With PBEsol on rescaled r2SCAN geometries, we obtain for H diffusing interstitially in TiTaN₂ (titanium tantalum nitride) [I4₁/amd] (remark: not checked against measurements; the real crystal is probably full of vacancies, unlike this ideal one) a classical energy barrier to three-dimensional migration (no ZPE) of 0.77 eV and a migration energy Em for three-dimensional diffusion including r2SCAN ZPE of 0.71 eV.

Calculations on P diffusing interstitially in cobalt metal [Fm-3m] (ferromagnetic state) with PBEsol on rescaled RPBE geometries (remark: not checked against measurements) yield a classical energy barrier to three-dimensional migration (no ZPE) of 1.05 eV and a 3D diffusion barrier with RPBE zero-point correction of 1.03 eV.

With r2SCAN+rVV10 on rescaled r2SCAN geometries, we obtain for B diffusing interstitially in Ta₂AlC (tantalum aluminum carbide) [P6₃/mmc] (resting state: B_C + kicked-out C) (remark: not checked against measurements; the lowest interstitial has a host atom off its site, which may take a high barrier to reach; in the undisturbed crystal it would dissolve less, bind to vacancies more strongly and perhaps move faster; reaching this path from the most stable site may cost more) a classical energy barrier to three-dimensional migration (no ZPE) of 4.52 eV and a migration energy Em for three-dimensional diffusion including r2SCAN ZPE of 4.49 eV.

Calculations on O diffusing interstitially in moly disilicide [I4/mmm] with r2SCAN+rVV10 on rescaled r2SCAN geometries (remark: not checked against measurements) yield a classical energy barrier to three-dimensional migration (no ZPE) of 0.93 eV and a migration energy Em for three-dimensional diffusion including r2SCAN ZPE of 0.90 eV.

With PBEsol on rescaled r2SCAN geometries, we obtain for He migration by the interstitial mechanism in Ta [P42/mnm] (remark: not checked against measurements) a classical energy barrier to three-dimensional migration (no ZPE) of 0.54 eV and a migration energy Em for three-dimensional diffusion including r2SCAN ZPE of 0.56 eV.

With r2SCAN+rVV10 on rescaled r2SCAN geometries, we obtain for F diffusing interstitially in vanadium(IV) carbide [Fm-3m] (resting state: F_C + kicked-out C) (remark: not checked against measurements; run without spin, though r2SCAN would give the crystal moments; the small cell strains the saddle, raising its energy; a lower path may have been missed) a classical energy barrier to three-dimensional migration (no ZPE) of 4.16 eV and a migration energy Em for three-dimensional diffusion including r2SCAN ZPE of 4.17 eV.

Calculations on Ar diffusing interstitially in rhodium monosilicide [Pnma] (resting state: Ar_Si + kicked-out Si) with RPBE on rescaled r2SCAN geometries (remark: not checked against measurements; the small cell strains the interstitial, raising its energy; the small cell strains the saddle, raising its energy; a lower path may have been missed) yield a classical energy barrier to three-dimensional migration (no ZPE) of 1.56 eV and a migration energy Em for three-dimensional diffusion including r2SCAN ZPE of 1.54 eV.

With r2SCAN+rVV10 on rescaled r2SCAN geometries, we obtain for Cl diffusing interstitially in titanium [P6₃/mmc] (remark: not checked against measurements) a classical energy barrier to three-dimensional migration (no ZPE) of 1.59 eV and a migration energy Em for three-dimensional diffusion including r2SCAN ZPE of 1.56 eV.

Calculations on S diffusing interstitially in iridium monosilicide [Pnma] (path involves Si kick-out, forming S_Si) with RPBE on rescaled r2SCAN geometries (remark: not checked against measurements) yield a classical energy barrier to three-dimensional migration (no ZPE) of 1.68 eV and a migration energy Em for three-dimensional diffusion including r2SCAN ZPE of 1.64 eV.

Calculations on He diffusing interstitially in rhodium aluminide [Pm-3m] with RPBE on rescaled r2SCAN geometries (remark: not checked against measurements) yield a classical energy barrier to three-dimensional migration (no ZPE) of 0.41 eV and a migration energy Em for three-dimensional diffusion including r2SCAN ZPE of 0.35 eV.

With r2SCAN, we obtain for F migration by the interstitial mechanism in NbN [P-6m2] (remark: not checked against measurements) a classical energy barrier to three-dimensional migration (no ZPE) of 4.41 eV and a migration energy for three-dimensional diffusion including zero-point energy of 4.37 eV.

With r2SCAN+rVV10 on rescaled r2SCAN geometries, we obtain for S diffusing interstitially in pentatitanium trisilicide [P6₃/mcm] (remark: not checked against measurements; a lower path may have been missed) a classical energy barrier to three-dimensional migration (no ZPE) of 6.34 eV and a migration energy Em for three-dimensional diffusion including r2SCAN ZPE of 6.33 eV.

Calculations on B diffusing interstitially in Sc-Al compound ScAl [Pm-3m] with r2SCAN+rVV10 on rescaled r2SCAN geometries (remark: not checked against measurements; the whole cell distorts at a saddle, so it may depend much on the cell's size) yield a classical energy barrier to three-dimensional migration (no ZPE) of 0.73 eV and a migration energy Em for three-dimensional diffusion including r2SCAN ZPE of 0.68 eV.

With RPBE on rescaled r2SCAN geometries, we obtain for O diffusing interstitially in Ta₄N₅ (tantalum nitride) [I4/m] (remark: not checked against measurements) a classical energy barrier to three-dimensional migration (no ZPE) of 2.28 eV and a migration energy Em for three-dimensional diffusion including r2SCAN ZPE of 2.25 eV.